First-principles data

According to r²SCAN+D3(BJ), Te5Se3O16 [Pm] has a conduction-band effective mass of 0.98 m0.

According to r²SCAN, KNaCdTe2 [I-4m2] has a conduction-band effective mass of 0.18 m0.

According to r²SCAN+rVV10, MgSn3O4 [I4mm] has a conduction-band effective mass of 0.32 m0.

According to r²SCAN, BaSrBiI [R3m] has a conduction-band effective mass of 0.40 m0.

According to HSE06, HgPb2I3Cl [Cm] (remark: doubtful: it relaxed to a cell whose proportions differ from the given one's by over 8%) has a conduction-band effective mass of 0.44 m0.

According to LDA, Ag3C3N3TeS2 [Cm] has a conduction-band effective mass of 0.50 m0.

At the r²SCAN level, Ni4SnSiO8 [F-43m] shows a conduction-band effective mass of 0.35 m0.

At the MGGAC level, CaAgSb [P6_3mc] shows a conduction-band effective mass of 0.36 m0.